r2SCAN run on tetragonal Ga5 Yb1 (No. 139) finished: spectral position of the reflectivity minimum = 600 nm, R at the reflectance dip = 58 %
r2SCAN run on orthorhombic Ba1 Pd3 Sb1 (No. 74) finished: spectral position of the reflectivity minimum = 510 nm, R at the reflectance dip = 46 %
r2SCAN run on ScMgGa (P63/mmc) finished: spectral position of the reflectivity minimum = 470 nm, R at the reflectance dip = 39 %
r2SCAN run on orthorhombic Ag2 Ca1 Ga6 (No. 71) finished: spectral position of the reflectivity minimum = 470 nm, R at the reflectance dip = 58 %
r2SCAN+rVV10 run on La2BiSb (R-3m) finished: spectral position of the reflectivity minimum = 650 nm, R at the reflectance dip = 36 %
r2SCAN run on monoclinic Pd1 Zn11 Zr1 (No. 12) finished: spectral position of the reflectivity minimum = 480 nm, R at the reflectance dip = 50 %
r2SCAN run on monoclinic Ag2 Y1 Zn2 (No. 12) finished: spectral position of the reflectivity minimum = 520 nm, R at the reflectance dip = 51 %
r2SCAN run on trigonal Er1 Li3 Sb2 (No. 164) finished: spectral position of the reflectivity minimum = 460 nm, R at the reflectance dip = 37 %
r2SCAN run on ScZrCuZn (F-43m) finished: spectral position of the reflectivity minimum = 460 nm, R at the reflectance dip = 38 %
r2SCAN run on TaNbInC (P-6m2) finished: spectral position of the reflectivity minimum = 720 nm, R at the reflectance dip = 45 %
r2SCAN run on rhombohedral Cu2 Ge2 La1 Mg2 (No. 166) finished: spectral position of the reflectivity minimum = 550 nm, R at the reflectance dip = 39 %
r2SCAN run on tetragonal B1 Co2 Ir1 Sc1 (No. 123) finished: spectral position of the reflectivity minimum = 420 nm, R at the reflectance dip = 46 %
r2SCAN run on hexagonal Al3 Hf2 Ti1 (No. 194) finished: spectral position of the reflectivity minimum = 540 nm, R at the reflectance dip = 50 %
r2SCAN run on rhombohedral Ag1 Ni3 Si6 (No. 166) finished: spectral position of the reflectivity minimum = 460 nm, R at the reflectance dip = 46 %
r2SCAN run on orthorhombic Ca2 Pd1 Pt2 (No. 71) finished: spectral position of the reflectivity minimum = 510 nm, R at the reflectance dip = 41 %
r2SCAN run on Cu2AuSi (Pnma) finished: spectral position of the reflectivity minimum = 700 nm, R at the reflectance dip = 53 %